* Sr/W co-substituted Pca2₁ Hf0.5Zr0.5O2 (Sr on 3.12% of cation sites, W on 3.12% of cation sites), unstressed, one Hf15Zr15SrWO64 SQS, uniform polarization inversion, polar → tetragonal → reversed polar: DFT (r2SCAN) (remark: not checked against measurements) reaction energy of polarization switching, E_final − E_initial, without dopant rearrangement -5.1 meV per formula unit, ferroelectric polarization P_s along c, half of the total reversal 2P_s 49.9 μC/cm²
* polar orthorhombic (Pca21) HfO2 with Y on 6.25% of the cation sites and compensating vacancies on 1.56% of the O sites, (001)-oriented film at +3% epitaxial strain, biaxial, one Hf30Y2O63 special quasirandom structure, uniform switching through the t-phase: DFT-PBEsol (remark: not checked against measurements; the tetragonal structure is no minimum here, so the path may pass by others) reaction energy of polarization switching, E_final − E_initial, without dopant rearrangement 13.5 meV per formula unit, ferroelectric polarization P_s along c, half of the total reversal 2P_s 38.0 μC/cm²
* polar orthorhombic (Pca21) HfO2 with Ce on 6.25% of the cation sites, film orientation (001), biaxial strain +1%, one Hf30Ce2O64 SQS, switching path: uniform, polar ↔ spacer layer swap: DFT (r2SCAN) (remark: not checked against measurements) reaction energy of polarization switching, E_final − E_initial, without dopant rearrangement 0.0 meV per formula unit, ferroelectric polarization P_s along c, half of the total reversal 2P_s 45.8 μC/cm²
* Sc/W co-substituted Pca2₁ HfO2 (Sc on 6.25% of cation sites, W on 3.12% of cation sites), zero stress, single Hf29Sc2WO64 SQS cell, homogeneous polarization switching with polar and spacer layers interchanged: DFT (LDA) (remark: not checked against measurements) reaction energy of polarization switching, E_final − E_initial, without dopant rearrangement 0.9 meV per formula unit, ferroelectric polarization P_s along c, half of the total reversal 2P_s 56.8 μC/cm²
* polar orthorhombic (Pca21) Hf0.5Zr0.5O2 with Ba on 3.12% of the cation sites and compensating vacancies on 1.56% of the O sites, film orientation (111), biaxial strain +1%, one Zr16Hf15BaO63 SQS, switching path: uniform, polar ↔ spacer layer swap: DFT (r2SCAN) (remark: not checked against measurements) reaction energy of polarization switching, E_final − E_initial, without dopant rearrangement 20.7 meV per formula unit, ferroelectric polarization P_s along c, half of the total reversal 2P_s 45.1 μC/cm²
* polar orthorhombic (Pca21) HfO2 with Al on 12.5% of the cation sites and compensating vacancies on 3.12% of the O sites, (111) film at -2% biaxial strain, one quasi-random Hf28Al4O62 cell, uniform polarization reversal with the polar and spacer layers swapping roles: DFT (r2SCAN) (remark: not checked against measurements; a more distorted form of the stress-free polar phase is lower) reaction energy of polarization switching, E_final − E_initial, without dopant rearrangement -20.9 meV per formula unit, ferroelectric polarization P_s along c, half of the total reversal 2P_s 34.7 μC/cm²
* Ge/Ce co-substituted Pca2₁ Hf0.5Zr0.5O2 (Ge on 6.25% of cation sites, Ce on 6.25% of cation sites), unstressed, one Hf14Zr14Ge2Ce2O64 SQS, uniform polarization inversion, polar → tetragonal → reversed polar: r²SCAN+rVV10 (remark: not checked against measurements) reaction energy of polarization switching, E_final − E_initial, without dopant rearrangement -8.1 meV per formula unit, ferroelectric polarization P_s along c, half of the total reversal 2P_s 41.3 μC/cm²
* La,Y-codoped polar orthorhombic (Pca2_1) HfO2 with La on 3.12% and Y on 3.12% of the cation sites and compensating vacancies on 1.56% of the O sites, zero stress, single Hf30LaYO63 SQS cell, homogeneous polarization switching with polar and spacer layers interchanged: r²SCAN+rVV10 (remark: not checked against measurements) reaction energy of polarization switching, E_final − E_initial, without dopant rearrangement 19.0 meV per formula unit, ferroelectric polarization P_s along c, half of the total reversal 2P_s 48.3 μC/cm²
* Sr/W co-substituted Pca2₁ HfO2 (Sr on 3.12% of cation sites, W on 3.12% of cation sites), zero stress, single Hf30SrWO64 SQS cell, homogeneous polarization switching with polar and spacer layers interchanged: DFT (LDA) (remark: not checked against measurements) reaction energy of polarization switching, E_final − E_initial, without dopant rearrangement 0.3 meV per formula unit, ferroelectric polarization P_s along c, half of the total reversal 2P_s 56.1 μC/cm²
* polar orthorhombic (Pca21) HfO2 with Cr on 12.5% of the cation sites and compensating vacancies on 3.12% of the O sites, zero stress, single Hf28Cr4O62 SQS cell, homogeneous polarization switching with polar and spacer layers interchanged: DFT (r2SCAN) (remark: not checked against measurements) reaction energy of polarization switching, E_final − E_initial, without dopant rearrangement 37.8 meV per formula unit, ferroelectric polarization P_s along c, half of the total reversal 2P_s 42.5 μC/cm²
* polar orthorhombic (Pca21) HfO2 with uncompensated vacancies on 3.12% of the O sites, (001) film at +2% biaxial strain, Hf32O62 cell, uniform polarization reversal with the polar and spacer layers swapping roles: r²SCAN+rVV10 (remark: not checked against measurements) reaction energy of polarization switching, E_final − E_initial, without dopant rearrangement 18.3 meV per formula unit, ferroelectric polarization P_s along c, half of the total reversal 2P_s 47.6 μC/cm²
* polar orthorhombic (Pca21) ZrO2 with Ti on 12.5% of the cation sites, (111) film at +2% biaxial strain, one quasi-random Zr28Ti4O64 cell, uniform polarization reversal with the polar and spacer layers swapping roles: r²SCAN+rVV10 (remark: not checked against measurements; the polar phase is strongly distorted) reaction energy of polarization switching, E_final − E_initial, without dopant rearrangement -1.7 meV per formula unit, ferroelectric polarization P_s along c, half of the total reversal 2P_s 34.9 μC/cm², P_s along the film normal 19.9 μC/cm²
* polar orthorhombic (Pca21) Hf0.5Zr0.5O2 with Tm on 6.25% of the cation sites and compensating vacancies on 1.56% of the O sites, stress-free, one quasi-random Hf15Zr15Tm2O63 cell, uniform polarization reversal with the polar and spacer layers swapping roles: DFT (r2SCAN) (remark: not checked against measurements) reaction energy of polarization switching, E_final − E_initial, without dopant rearrangement 14.5 meV per formula unit, ferroelectric polarization P_s along c, half of the total reversal 2P_s 47.1 μC/cm²
* Y/P co-substituted Pca2₁ Hf0.5Zr0.5O2 (Y on 3.12% of cation sites, P on 3.12% of cation sites), unstressed, one Hf15Zr15YPO64 SQS, uniform polarization inversion, polar → tetragonal → reversed polar: r²SCAN+rVV10 (remark: not checked against measurements) reaction energy of polarization switching, E_final − E_initial, without dopant rearrangement -4.6 meV per formula unit, ferroelectric polarization P_s along c, half of the total reversal 2P_s 42.1 μC/cm²
* polar orthorhombic (Pca21) HfO2 with Sc on 6.25% of the cation sites and P on 6.25% of the cation sites, stress-free, one quasi-random Hf28Sc2P2O64 cell, uniform polarization reversal through the tetragonal structure: r²SCAN+rVV10 (remark: not checked against measurements; the tetragonal structure is distorted) reaction energy of polarization switching, E_final − E_initial, without dopant rearrangement 24.6 meV per formula unit, ferroelectric polarization P_s along c, half of the total reversal 2P_s 40.0 μC/cm²